{"compound": "Mg2AuIn", "space_group": "P4/mmm", "system": "neutral B(i), 32-atom supercell, referenced to the pure elements", "method": "r2SCAN+D3(BJ)+SOC", "remark": "doubtful: it includes the strain energy of another functional's geometry", "energy of formation [eV]": 2.11}